Simulation summary

According to DD-r2SCAN, an oxygen vacancy defect in baddeleyite-type HfO2 (on the O site with 3 Hf neighbours at a mean 2.08 Å, net spin 0 μB at charge +2 and 1 μB at charge +1) (remark: such values missed their lab check) has a 0 K emission peak width (FWHM) for capture of a CBM electron by the +2 charge state of 0.51 eV.